Calculations on RbMnNpS4 (No. 11) with HSE06 hybrid DFT yield a calculated direct gap Eg^dir of 0.52 eV.

Calculations on Cs2Rb4BiSb (No. 187) with r2SCAN+rVV10 yield an energy above the ground-state hull of 63 meV/atom, a cohesive energy per atom of 1.76 eV atom⁻¹, a ρ_calc of 3.77 g/cm3 and a ΔEf with SOC of -0.482 eV atom⁻¹.

With r2SCAN+rVV10, we obtain for orthorhombic V2O5 (No. 59) an E(VB) − E(VB−1) of 0.00 eV.

With r2SCAN+rVV10, we obtain for Sr6IrZn (No. 12) a Sr 4d PDOS at EF (states/eV/Sr atom) of 0.61, an Ir 5d PDOS at EF (states/eV/Ir atom) of 0.14 and a Zn 3d PDOS at EF (states/eV/Zn atom) of 0.002.